Calculated properties

When Hg3Ga3Sb2AsTe3 in Cm, #8 is calculated with DFT-HSE06 (remark: doubtful: it includes the strain energy of another functional's geometry), the enthalpy of formation is -0.26 eV per atom. As measured, BaSiO3 (P212121) has a formation enthalpy of -1623.6 kJ/mol (298 K). When cubic perovskite BaSiO3 is calculated with RPA@r²SCAN, the enthalpy of formation is -2.80 eV per atom. When Ti2InS in R3m, #160 is calculated with AM05 (remark: doubtful: it includes the strain energy of another functional's geometry), the enthalpy of formation is -0.83 eV per atom. When CaPb4S5 in Immm, #71 is calculated with r²SCAN+rVV10, the enthalpy of formation is -1.09 eV per atom. When Cd7ZnSe8 in P3m1, #156 is calculated with SG4, the enthalpy of formation is -0.53 eV per atom. We ran PBEsol+D3(BJ) on MgHgO2 in R-3m and found that its enthalpy of formation is -1.64 eV per atom. We ran PET-OMat-S (machine-learned potential) on Cs2Ac2Se3S in Pm, #6 and found that its enthalpy of formation is -1.83 eV per atom. When CdPt3O6 in Cmmm, #65 is calculated with DFT (LDA) (remark: doubtful: it includes the strain energy of another functional's geometry), the enthalpy of formation is -0.99 eV per atom. When InGa2NPAs in P1, #1 is calculated with DFT-HSE06, the enthalpy of formation is -0.21 eV per atom. We ran DFT-r2SCAN on La3NiAg2 in P4/mmm, #123 and found that its enthalpy of formation is -0.23 eV per atom. When Mg2ZnSeTe2 in I-4m2, #119 is calculated with DFT (LDA), the enthalpy of formation is -0.78 eV per atom. We ran SCAN on In2Si2O7 in C2/m, #12 (remark: doubtful: it includes the strain energy of another functional's geometry) and found that its enthalpy of formation is -2.56 eV per atom. When Ba3CoO6 in C2/m, #12 is calculated with DFT-r2SCAN, the enthalpy of formation is -2.03 eV per atom. We ran DFT-HSE06 on Ag2CdGeTe4 in I-42m and found that its enthalpy of formation is -0.27 eV per atom. When Lu5In in P4/mmm, #123 is calculated with DFT-HSE06, the enthalpy of formation is -0.15 eV per atom. We ran DFT (LDA) on BeCd2Hg2Se5 in I-4m2 and found that its enthalpy of formation is -0.40 eV per atom. We ran DFT (LDA) on V8Rh in I4/mmm, #139 (remark: doubtful: it includes the strain energy of another functional's geometry) and found that its enthalpy of formation is -0.16 eV per atom. When ZrAsSe in Immm is calculated with DFT-HSE06, the enthalpy of formation is -1.29 eV per atom. We ran SCAN+rVV10 on CdRhPdZn in F-43m, #216 and found that its enthalpy of formation is -0.33 eV per atom. We ran MACE-MPA-0 (machine-learned potential) on TiMo2Cr in P4/mmm, #123 and found that its enthalpy of formation is -0.05 eV per atom. When Na2IrNi in R3m, #160 is calculated with HSE06+D3(BJ), the enthalpy of formation is 0.44 eV per atom. We ran PET-MAD-S 1.6 (machine-learned potential) on AgInZrSe3 in P21/m, #11 and found that its enthalpy of formation is -0.91 eV per atom. We ran DFT (LDA) on KSrBi in F-43m, #216 and found that its enthalpy of formation is -0.70 eV per atom. We ran MS-B86bl on IrC2 in Immm, #71 and found that its enthalpy of formation is 1.10 eV per atom. When LaPtPb3 in I4mm, #107 is calculated with DFT-r2SCAN, the enthalpy of formation is -0.47 eV per atom. When WAg2Cu in I4/mmm, #139 is calculated with DFT-r2SCAN, the enthalpy of formation is 0.86 eV per atom. We ran SevenNet-l3i5 (machine-learned potential) on Al4N2PAs in I-42m, #121 and found that its enthalpy of formation is -0.72 eV per atom. We ran DFT-PBEsol on BeZn4S5 in I-4m2, #119 and found that its enthalpy of formation is -0.87 eV per atom. We ran DFT-r2SCAN on Zn2PbSiSbP3 in P1 and found that its enthalpy of formation is -0.14 eV per atom. We ran rVV10 on InGa2AlSb4 in R3m and found that its enthalpy of formation is -0.11 eV per atom. When AcCuOTe in P4/nmm, #129 is calculated with DFT-PBEsol, the enthalpy of formation is -1.89 eV per atom. We ran DFT (LDA) on RbLaIn2I6 in R3 (remark: doubtful: it includes the strain energy of another functional's geometry) and found that its enthalpy of formation is -1.29 eV per atom.